Calculated properties

cubic NbV₃Fe₄Sb₄ (space group P4̄3m) by PBEsol -> bulk modulus B_0 179 GPa
rhombohedral NaBiSe₂ (space group R3̄m) by PBEsol -> bulk modulus B_0 38 GPa
GaAlN2 (space group P3m1), +2% biaxial strain in the (11-20) plane by PBEsol -> bulk modulus B_0 173 GPa
cubic Hg₄Te₃Se (space group P4̄3m) by PBEsol -> bulk modulus B_0 44 GPa
InBN2 (space group P-4m2), -1% biaxial strain in the (001) plane by PBEsol -> bulk modulus B_0 231 GPa
ScRu (space group Pm-3m), on the lattice of TiRu by PET-MAD-S 1.6 (machine-learned potential) -> bulk modulus B_0 217 GPa
tetragonal TaNbC₂ (space group P4/mmm) by PBEsol -> bulk modulus B_0 334 GPa
trigonal WMoB (space group P3m1) by PET-OMat-S (machine-learned potential) -> bulk modulus B_0 261 GPa
CuAu-ordered GaAlAs2 (space group P-4m2), -3.6% uniaxial strain along [001] by PBEsol -> bulk modulus B_0 74 GPa
zinc-blende CdS (space group F4̄3m) by r²SCAN -> bulk modulus B_0 61 GPa; vs observed: CdS (hexagonal, P63mc): bulk modulus 61.4 GPa (single crystal, 293 K, Reuss value from single-crystal elastic constants)
tetragonal Na₂HgO₂ (space group I4/mmm) by PET-OMAD-S (machine-learned potential) -> bulk modulus B_0 45 GPa
tetragonal WGeSi (space group P4/nmm) by r²SCAN -> bulk modulus B_0 208 GPa
RuCoSi2 (space group P4/mmm), on the lattice of RuCoAl2 by PBEsol -> bulk modulus B_0 176 GPa
rock-salt ZrC (space group Fm3̄m), under an applied pressure of 16 GPa by PBEsol -> bulk modulus B_0 299 GPa; vs observed: ZrC (NaCl type (B1), Fm-3m) at ambient pressure: bulk modulus 214.2 GPa (298 K, sample density 6.118 g/cm3)
ScGaAl2N4 (space group R3m) by PBEsol -> bulk modulus B_0 239 GPa
LiZnP (space group F-43m) by PBEsol -> bulk modulus B_0 70 GPa